{"formula": "rhombohedral Al5P2AsSb2", "sg": "R3m, rhombohedral", "xc": "PBEsol", "enthalpy of formation [eV/atom]": -0.3}
{"formula": "tetragonal TaPd6Al", "sg": "P4/mmm, tetragonal", "xc": "r2SCAN+SOC", "enthalpy of formation [eV/atom]": -0.6}
{"formula": "tetragonal CaAl4", "sg": "I4/mmm, tetragonal", "xc": "PBEsol+D3", "enthalpy of formation [eV/atom]": -0.2}
{"formula": "InAl2N3", "sg": "P3m1", "xc": "HSE06", "enthalpy of formation [eV/atom]": -0.9}
{"formula": "Hf5Zr3O4", "sg": "Cm", "xc": "r2SCAN", "enthalpy of formation [eV/atom]": -1.9}
{"formula": "rhombohedral CoPbF6", "sg": "R-3, rhombohedral", "xc": "LDA", "remark": "doubtful: it includes the strain energy of another functional's geometry", "enthalpy of formation [eV/atom]": -2.0}
{"formula": "monoclinic Ta2VCrCo2", "sg": "C2/m, monoclinic", "xc": "PBEsol", "enthalpy of formation [eV/atom]": -0.2}
{"formula": "tetragonal ZrAuGa2", "sg": "P4/mmm, tetragonal", "xc": "r2SCAN", "enthalpy of formation [eV/atom]": -0.6}
{"formula": "hexagonal NaCuF2", "sg": "P63/mmc, hexagonal", "xc": "HSE06", "remark": "doubtful: it includes the strain energy of another functional's geometry", "enthalpy of formation [eV/atom]": -1.9}
{"formula": "monoclinic Sr4Te2BrCl3", "sg": "Cm, monoclinic", "xc": "rVV10", "enthalpy of formation [eV/atom]": -2.3}
{"formula": "rhombohedral NbZrSnSe6", "sg": "R3, rhombohedral", "xc": "optB86b-vdW", "remark": "doubtful: it includes the strain energy of another functional's geometry", "enthalpy of formation [eV/atom]": -0.8}
{"formula": "cubic BaCaScTaO6", "sg": "F-43m, cubic", "xc": "LDA", "enthalpy of formation [eV/atom]": -3.5}